{"compound": "Al2BiP", "space_group": "I-42d", "method": "HSE06 with spin-orbit coupling", "HSE06 overall share of valence-band-edge spins along a single axis [%]": 50, "HSE06 spin splitting at the conduction band minimum [meV]": 0.000, "coefficient of the k-linear term in the conduction-band-edge spin splitting calculated with HSE06 [eV Å]": 0.00, "relative weight of the Rashba component in the HSE06 conduction-band-edge spin texture [%]": 0.00, "HSE06 VBM valley splitting [meV]": 0.000, "offset of the smallest direct gap above the band gap from the HSE06 hybrid functional with spin-orbit interaction [eV]": 0.00}